## SrCuAsF7 [P21/m]
r2SCAN results
highest magnetic moment on any atom: 0.73 μ_B
magnetic polarization J: 0.00 T
energy gain of the FM state over the most stable alternative spin configuration: -37 meV per magnetic atom

## Li6ZnV3O3H6F23 [P3]
GW (G₀W₀@r2SCAN) results
calculated band gap: 7.29 eV

## Zn2GaAlSb2Se2 [P21]
HSE06 results
calculated band gap: 1.92 eV

## PdTe2 [P63mc]
r2SCAN results
ρ: 7.58 g/cm^3
formation energy with respect to competing phases: 22 meV atom⁻¹
atomization energy per atom: 3.19 eV/atom
N(EF): 0.42 per eV per atom
measured: PdTe2 (Cd(OH)2 (C6) type, P-3m1): density = 8.3 g/cm³ (single crystal, X-ray density)